{"formula": "zirconium dodecaboride", "sg": "Fm-3m, No. 225", "case": "wavelength: 633, thickness: 10", "xc": "r2SCAN meta-GGA", "CIELAB b*": -12, "chroma C*": 12, "solar absorptivity of a planar surface [%]": 42, "daylight transmittance at a film thickness of 10 nm [%]": 61, "width of the energy window where the principal components of Re ε differ in sign [eV]": 0.00, "absolute reflectance anisotropy between polarizations at 633 nm [points]": 0}
{"formula": "Ag₃O₂", "sg": "Immm, No. 71", "case": "wavelength: 633, thickness: 10", "xc": "GGA-PBEsol", "CIELAB b*": -8, "chroma C*": 9, "solar absorptivity of a planar surface [%]": 58, "daylight transmittance at a film thickness of 10 nm [%]": 47, "width of the energy window where the principal components of Re ε differ in sign [eV]": 0.00, "absolute reflectance anisotropy between polarizations at 633 nm [points]": 19}
{"formula": "InLiMg", "sg": "P6₃/mmc, No. 194", "case": "wavelength: 800, thickness: 10", "xc": "GGA-PBEsol", "CIELAB b*": 2, "chroma C*": 2, "solar absorptivity of a planar surface [%]": 21, "daylight transmittance at a film thickness of 10 nm [%]": 24, "width of the energy window where the principal components of Re ε differ in sign [eV]": 0.00, "absolute reflectance anisotropy between polarizations at 800 nm [points]": 2}
{"formula": "CsCl-type CaTl", "sg": "Pm-3m, No. 221", "case": "wavelength: 555, thickness: 10", "xc": "GGA-PBEsol", "CIELAB b*": -4, "chroma C*": 11, "solar absorptivity of a planar surface [%]": 28, "daylight transmittance at a film thickness of 10 nm [%]": 41, "width of the energy window where the principal components of Re ε differ in sign [eV]": 0.00, "absolute reflectance anisotropy between polarizations at 555 nm [points]": 0}
{"formula": "bismuth antimonide", "sg": "Fm-3m, No. 225", "case": "wavelength: 532, thickness: 10", "xc": "GGA-PBEsol", "CIELAB b*": 0.00, "chroma C*": 0.00, "solar absorptivity of a planar surface [%]": 2, "T_vis (10 nm film) [%]": 26, "width of the energy window where the principal components of Re ε differ in sign [eV]": 0.00}
{"formula": "Ba₃Ge₃H₂", "sg": "C2/m, No. 12", "case": "wavelength: 633, thickness: 10", "xc": "r²SCAN+rVV10", "CIELAB b*": -1, "chroma C*": 2, "solar absorptivity of a planar surface [%]": 66, "T_vis (10 nm film) [%]": 45, "width of the energy window where the principal components of Re ε differ in sign [eV]": 0.57}
{"formula": "ScSn₅", "sg": "Cmcm, No. 63", "case": "wavelength: 633, thickness: 10", "xc": "GGA-PBEsol", "CIELAB b*": 3, "chroma C*": 3, "solar absorptivity of a planar surface [%]": 21, "daylight transmittance at a film thickness of 10 nm [%]": 18, "width of the energy window where the principal components of Re ε differ in sign [eV]": 0.00, "absolute reflectance anisotropy between polarizations at 633 nm [points]": 1}
{"formula": "NaLaRhH6", "sg": "Pmmm", "case": "wavelength: 633, thickness: 10", "xc": "r²SCAN+rVV10", "CIELAB b*": 24, "chroma C*": 25, "solar absorptivity of a planar surface [%]": 65, "daylight transmittance at a film thickness of 10 nm [%]": 93, "width of the energy window where the principal components of Re ε differ in sign [eV]": 1.87, "absolute reflectance anisotropy between polarizations at 633 nm [points]": 63}